First-principles data

Q: What does r2SCAN+rVV10 give for an 8-layer stack of MoSe2 in AbA BcB CaC AbA BcB CaC AbA BcB stacking (sites lettered from the bottom, anions in capitals) (remark: not checked against measurements)?
A: The contribution of layer 3 from the bottom to the conduction band minimum is 25 %, the contribution of layer 4 from the bottom to the conduction band minimum is 10 %, the contribution of layer 5 from the bottom to the conduction band minimum is 2 %, the contribution of layer 6 from the bottom to the conduction band minimum is 0.00 %, the contribution of layer 7 from the bottom to the conduction band minimum is 0.00 % and the contribution of layer 8 from the bottom to the conduction band minimum is 0.00 %.